Calculated properties

At the r2SCAN meta-GGA level, the (001) surface of TiNiGe in Pnma (10.5 Å film) shows a work function Φ of 3.9 eV.

At the DFT-LDA level, TiPBr in Pmmn shows a density of states within about 0.2 eV of the Fermi energy of 0.218 states/eV per atom.